Calculated properties

Crystal & Space group & Method & Remark & E_mix (ref. PdTe5 and PdSe5, both P2/m) [meV/atom] \\
\hline
PdTe3Se2 & P2/m, #10 & DFT (PBEsol) & doubtful: the cell and its end members may not have kept one structure & -20.76 \\